Simulation summary

compound  functional  remark  E$_{f}$(q = 0), Mo-rich, μ_Zr = μ(hcp Zr) [eV]  E$_{f}$(q = 0), S-rich, μ_Zr = μ(hcp Zr) [eV]
Zr on Mo's site in free-standing monolayer 2H-MoS2  HSE06  a lower bound, as the guest's own compounds aren't counted; not checked against measurements  -0.15  -3.07